First-principles data

1. hieratite (potassium hexafluorosilicate): r²SCAN+rVV10 magnetic moment 0.0 μB per atom